At the a collision-limit estimate on r2SCAN-D4//PBE0-D3(BJ) level, the gas-phase reaction Zr(vinyl)Cl3 → ZrCl3 + vinyl (remark: not checked against measurements) shows a common logarithm of an upper bound on the high-pressure-limit rate constant in s⁻¹ at 200 °C of -16.0, a common logarithm of an upper bound on the high-pressure-limit rate constant in s⁻¹ at 300 °C of -10.1 and a common logarithm of an upper bound on the high-pressure-limit rate constant in s⁻¹ at 400 °C of -5.9. At the a collision-limit estimate on CCSD(T)//PBE0-D3(BJ) level, the gas-phase reaction HfCl2 → HfCl + Cl (remark: not checked against measurements; spin-orbit coupling is treated only roughly) shows a common logarithm of an upper bound on the high-pressure-limit rate constant in s⁻¹ at 200 °C of -41.0, a common logarithm of an upper bound on the high-pressure-limit rate constant in s⁻¹ at 300 °C of -31.0 and a common logarithm of an upper bound on the high-pressure-limit rate constant in s⁻¹ at 400 °C of -24.0. At the a collision-limit estimate on PBE0-D3(BJ) level, the gas-phase reaction MgCpBr → MgCp + Br (remark: not checked against measurements) shows a common logarithm of an upper bound on the high-pressure-limit rate constant in s⁻¹ at 200 °C of -28.3, a common logarithm of an upper bound on the high-pressure-limit rate constant in s⁻¹ at 300 °C of -20.5 and a common logarithm of an upper bound on the high-pressure-limit rate constant in s⁻¹ at 400 °C of -15.0. At the a collision-limit estimate on PBE0-D3(BJ) level, the gas-phase reaction Sc(NEtMe)3 → Sc(NEtMe)2 + NEtMe (remark: not checked against measurements) shows a common logarithm of an upper bound on the high-pressure-limit rate constant in s⁻¹ at 200 °C of -17.8, a common logarithm of an upper bound on the high-pressure-limit rate constant in s⁻¹ at 300 °C of -11.1 and a common logarithm of an upper bound on the high-pressure-limit rate constant in s⁻¹ at 400 °C of -6.4. At the a collision-limit estimate on CCSD(T)//PBE0-D3(BJ) level, the gas-phase reaction Ta(NEt)(OMe)3 → Ta(NEt)(OMe)2 + OMe (remark: not checked against measurements) shows a common logarithm of an upper bound on the high-pressure-limit rate constant in s⁻¹ at 200 °C of -33.0, a common logarithm of an upper bound on the high-pressure-limit rate constant in s⁻¹ at 300 °C of -23.8 and a common logarithm of an upper bound on the high-pressure-limit rate constant in s⁻¹ at 400 °C of -17.3. At the a collision-limit estimate on ωB97M-V//PBE0-D3(BJ) level, the gas-phase reaction V(NtBu)(OtBu)3 → V(NtBu)(OtBu)2 + OtBu (remark: not checked against measurements) shows a common logarithm of an upper bound on the high-pressure-limit rate constant in s⁻¹ at 200 °C of -15.6, a common logarithm of an upper bound on the high-pressure-limit rate constant in s⁻¹ at 300 °C of -9.1 and a common logarithm of an upper bound on the high-pressure-limit rate constant in s⁻¹ at 400 °C of -4.6. According to a collision-limit estimate on CCSD(T)//PBE0-D3(BJ), the gas-phase reaction GeMe3(OtBu) → GeMe2(OtBu) + Me (remark: not checked against measurements) has a common logarithm of an upper bound on the high-pressure-limit rate constant in s⁻¹ at 200 °C of -18.3, a common logarithm of an upper bound on the high-pressure-limit rate constant in s⁻¹ at 300 °C of -11.8 and a common logarithm of an upper bound on the high-pressure-limit rate constant in s⁻¹ at 400 °C of -7.4. At the a collision-limit estimate on PBE0-D3(BJ) level, the gas-phase reaction MoF5(OH) → MoF5 + OH (remark: not checked against measurements) shows a common logarithm of an upper bound on the high-pressure-limit rate constant in s⁻¹ at 200 °C of -11.4, a common logarithm of an upper bound on the high-pressure-limit rate constant in s⁻¹ at 300 °C of -6.2 and a common logarithm of an upper bound on the high-pressure-limit rate constant in s⁻¹ at 400 °C of -2.6. At the a collision-limit estimate on CCSD(T)//PBE0-D3(BJ) level, the gas-phase reaction HfCp2(OEt)2 → HfCp2(OEt) + OEt (remark: not checked against measurements) shows a common logarithm of an upper bound on the high-pressure-limit rate constant in s⁻¹ at 200 °C of -26.8, a common logarithm of an upper bound on the high-pressure-limit rate constant in s⁻¹ at 300 °C of -18.4 and a common logarithm of an upper bound on the high-pressure-limit rate constant in s⁻¹ at 400 °C of -12.6. According to a collision-limit estimate on ωB97M(2)//PBE0-D3(BJ), the gas-phase reaction Mo(EtCp)(CO)2(NO) → Mo(EtCp)(CO)(NO) + CO (remark: not checked against measurements) has a common logarithm of an upper bound on the high-pressure-limit rate constant in s⁻¹ at 200 °C of -5.1, a common logarithm of an upper bound on the high-pressure-limit rate constant in s⁻¹ at 300 °C of -1.0 and a common logarithm of an upper bound on the high-pressure-limit rate constant in s⁻¹ at 400 °C of 1.8. At the a collision-limit estimate on PBE0-D3(BJ) level, the gas-phase reaction [InBr3]2 → 2 InBr3 (remark: not checked against measurements) shows a common logarithm of an upper bound on the high-pressure-limit rate constant in s⁻¹ at 200 °C of 6.3, a common logarithm of an upper bound on the high-pressure-limit rate constant in s⁻¹ at 300 °C of 8.5 and a common logarithm of an upper bound on the high-pressure-limit rate constant in s⁻¹ at 400 °C of 10.0. According to a collision-limit estimate on ωB97M(2)//PBE0-D3(BJ), the gas-phase reaction SiH2F2 → SiH2F + F (remark: not checked against measurements) has a common logarithm of an upper bound on the high-pressure-limit rate constant in s⁻¹ at 200 °C of -55.3, a common logarithm of an upper bound on the high-pressure-limit rate constant in s⁻¹ at 300 °C of -42.5 and a common logarithm of an upper bound on the high-pressure-limit rate constant in s⁻¹ at 400 °C of -33.6. At the a collision-limit estimate on PBE0-D3(BJ) level, the gas-phase reaction TaCl5(CO) → TaCl5 + CO (remark: not checked against measurements) shows a common logarithm of an upper bound on the high-pressure-limit rate constant in s⁻¹ at 200 °C of 12.9. At the a collision-limit estimate on ωB97M-V//PBE0-D3(BJ) level, the gas-phase reaction AlBr → Al + Br (remark: not checked against measurements) shows a common logarithm of an upper bound on the high-pressure-limit rate constant in s⁻¹ at 200 °C of -33.4, a common logarithm of an upper bound on the high-pressure-limit rate constant in s⁻¹ at 300 °C of -24.9 and a common logarithm of an upper bound on the high-pressure-limit rate constant in s⁻¹ at 400 °C of -19.0. According to a collision-limit estimate on ωB97M(2)//PBE0-D3(BJ), the gas-phase reaction Cr(C2H4)(CO)5 → Cr(CO)5 + C2H4 (remark: not checked against measurements) has a common logarithm of an upper bound on the high-pressure-limit rate constant in s⁻¹ at 200 °C of 3.3, a common logarithm of an upper bound on the high-pressure-limit rate constant in s⁻¹ at 300 °C of 5.9 and a common logarithm of an upper bound on the high-pressure-limit rate constant in s⁻¹ at 400 °C of 7.7. According to a collision-limit estimate on CCSD(T)//PBE0-D3(BJ), the gas-phase reaction SeMe(SMe) → SeMe + SMe (remark: not checked against measurements) has a common logarithm of an upper bound on the high-pressure-limit rate constant in s⁻¹ at 200 °C of -7.9, a common logarithm of an upper bound on the high-pressure-limit rate constant in s⁻¹ at 300 °C of -3.4 and a common logarithm of an upper bound on the high-pressure-limit rate constant in s⁻¹ at 400 °C of -0.3. At the a collision-limit estimate on ωB97M-V//PBE0-D3(BJ) level, the gas-phase reaction PdCl2(cod) → PdCl(cod) + Cl (cod: 1,5-cyclooctadiene) (remark: not checked against measurements) shows a common logarithm of an upper bound on the high-pressure-limit rate constant in s⁻¹ at 200 °C of -12.7, a common logarithm of an upper bound on the high-pressure-limit rate constant in s⁻¹ at 300 °C of -7.4 and a common logarithm of an upper bound on the high-pressure-limit rate constant in s⁻¹ at 400 °C of -3.7. According to a collision-limit estimate on r2SCAN-D4//PBE0-D3(BJ), the gas-phase reaction WO(OtBu)4 → WO(OtBu)3 + OtBu (remark: not checked against measurements) has a common logarithm of an upper bound on the high-pressure-limit rate constant in s⁻¹ at 200 °C of -16.9, a common logarithm of an upper bound on the high-pressure-limit rate constant in s⁻¹ at 300 °C of -10.1 and a common logarithm of an upper bound on the high-pressure-limit rate constant in s⁻¹ at 400 °C of -5.4. According to a collision-limit estimate on CCSD(T)//PBE0-D3(BJ), the gas-phase reaction InHBr2 → InHBr + Br (remark: not checked against measurements) has a common logarithm of an upper bound on the high-pressure-limit rate constant in s⁻¹ at 200 °C of -19.8, a common logarithm of an upper bound on the high-pressure-limit rate constant in s⁻¹ at 300 °C of -13.4 and a common logarithm of an upper bound on the high-pressure-limit rate constant in s⁻¹ at 400 °C of -9.0. At the a collision-limit estimate on ωB97M(2)//PBE0-D3(BJ) level, the gas-phase reaction AlMe2(nBu) → AlMe2 + nBu (remark: not checked against measurements) shows a common logarithm of an upper bound on the high-pressure-limit rate constant in s⁻¹ at 200 °C of -16.9, a common logarithm of an upper bound on the high-pressure-limit rate constant in s⁻¹ at 300 °C of -10.5 and a common logarithm of an upper bound on the high-pressure-limit rate constant in s⁻¹ at 400 °C of -5.9. At the a collision-limit estimate on ωB97M(2)//PBE0-D3(BJ) level, the gas-phase reaction [Nb(OMe)5]2 → 2 Nb(OMe)5 (remark: not checked against measurements) shows a common logarithm of an upper bound on the high-pressure-limit rate constant in s⁻¹ at 200 °C of 5.2, a common logarithm of an upper bound on the high-pressure-limit rate constant in s⁻¹ at 300 °C of 8.0 and a common logarithm of an upper bound on the high-pressure-limit rate constant in s⁻¹ at 400 °C of 9.9. At the a collision-limit estimate on PBE0-D3(BJ) level, the gas-phase reaction Si(NSi2H6)(OMe)3 → Si(OMe)3 + NSi2H6 (NSi2H6: disilylamido) (remark: not checked against measurements) shows a common logarithm of an upper bound on the high-pressure-limit rate constant in s⁻¹ at 200 °C of -34.1, a common logarithm of an upper bound on the high-pressure-limit rate constant in s⁻¹ at 300 °C of -24.6 and a common logarithm of an upper bound on the high-pressure-limit rate constant in s⁻¹ at 400 °C of -18.0. According to a collision-limit estimate on r2SCAN-D4//PBE0-D3(BJ), the gas-phase reaction ScCl2(SMe) → ScCl2 + SMe (remark: not checked against measurements) has a common logarithm of an upper bound on the high-pressure-limit rate constant in s⁻¹ at 200 °C of -21.0, a common logarithm of an upper bound on the high-pressure-limit rate constant in s⁻¹ at 300 °C of -14.2 and a common logarithm of an upper bound on the high-pressure-limit rate constant in s⁻¹ at 400 °C of -9.3. According to a collision-limit estimate on ωB97M(2)//PBE0-D3(BJ), the gas-phase reaction BiMe2(iBu) → BiMe2 + iBu (remark: not checked against measurements) has a common logarithm of an upper bound on the high-pressure-limit rate constant in s⁻¹ at 200 °C of -3.6, a common logarithm of an upper bound on the high-pressure-limit rate constant in s⁻¹ at 300 °C of 0.5 and a common logarithm of an upper bound on the high-pressure-limit rate constant in s⁻¹ at 400 °C of 3.3. At the a collision-limit estimate on r2SCAN-D4//PBE0-D3(BJ) level, the gas-phase reaction Sb(CF3)3 → Sb(CF3)2 + CF3 (remark: not checked against measurements) shows a common logarithm of an upper bound on the high-pressure-limit rate constant in s⁻¹ at 200 °C of -3.5, a common logarithm of an upper bound on the high-pressure-limit rate constant in s⁻¹ at 300 °C of 0.5 and a common logarithm of an upper bound on the high-pressure-limit rate constant in s⁻¹ at 400 °C of 3.3. According to a collision-limit estimate on PBE0-D3(BJ), the gas-phase reaction FeCpH(CO)2 → FeCp(CO)2 + H (remark: not checked against measurements) has a common logarithm of an upper bound on the high-pressure-limit rate constant in s⁻¹ at 200 °C of -10.0, a common logarithm of an upper bound on the high-pressure-limit rate constant in s⁻¹ at 300 °C of -5.2 and a common logarithm of an upper bound on the high-pressure-limit rate constant in s⁻¹ at 400 °C of -1.9. At the a collision-limit estimate on ωB97M(2)//PBE0-D3(BJ) level, the gas-phase reaction Zr(NMe2)4(py) → Zr(NMe2)4 + pyridine (py: pyridine) (remark: not checked against measurements) shows a common logarithm of an upper bound on the high-pressure-limit rate constant in s⁻¹ at 200 °C of 12.6. At the a collision-limit estimate on CCSD(T)//PBE0-D3(BJ) level, the gas-phase reaction Si3H8 → SiH2(SiH3) + SiH3 (remark: not checked against measurements) shows a common logarithm of an upper bound on the high-pressure-limit rate constant in s⁻¹ at 200 °C of -15.6, a common logarithm of an upper bound on the high-pressure-limit rate constant in s⁻¹ at 300 °C of -9.6 and a common logarithm of an upper bound on the high-pressure-limit rate constant in s⁻¹ at 400 °C of -5.4. According to a collision-limit estimate on CCSD(T)//PBE0-D3(BJ), the gas-phase reaction Te(iBu)2 → Te(iBu) + iBu (remark: not checked against measurements) has a common logarithm of an upper bound on the high-pressure-limit rate constant in s⁻¹ at 200 °C of -4.5, a common logarithm of an upper bound on the high-pressure-limit rate constant in s⁻¹ at 300 °C of -0.1 and a common logarithm of an upper bound on the high-pressure-limit rate constant in s⁻¹ at 400 °C of 3.0. According to a collision-limit estimate on ωB97M-V//PBE0-D3(BJ), the gas-phase reaction BiH2(vinyl) → BiH2 + vinyl (remark: not checked against measurements) has a common logarithm of an upper bound on the high-pressure-limit rate constant in s⁻¹ at 200 °C of -7.3, a common logarithm of an upper bound on the high-pressure-limit rate constant in s⁻¹ at 300 °C of -2.8 and a common logarithm of an upper bound on the high-pressure-limit rate constant in s⁻¹ at 400 °C of 0.3. According to a collision-limit estimate on ωB97M-V//PBE0-D3(BJ), the gas-phase reaction LaCl3(AsH3) → LaCl3 + AsH3 (remark: not checked against measurements) has a common logarithm of an upper bound on the high-pressure-limit rate constant in s⁻¹ at 200 °C of 11.1, a common logarithm of an upper bound on the high-pressure-limit rate constant in s⁻¹ at 300 °C of 12.1 and a common logarithm of an upper bound on the high-pressure-limit rate constant in s⁻¹ at 400 °C of 12.9. According to a collision-limit estimate on ωB97M-V//PBE0-D3(BJ), the gas-phase reaction Sn(CF3)Cl3 → SnCl3 + CF3 (remark: not checked against measurements) has a common logarithm of an upper bound on the high-pressure-limit rate constant in s⁻¹ at 200 °C of -7.2, a common logarithm of an upper bound on the high-pressure-limit rate constant in s⁻¹ at 300 °C of -2.6 and a common logarithm of an upper bound on the high-pressure-limit rate constant in s⁻¹ at 400 °C of 0.7.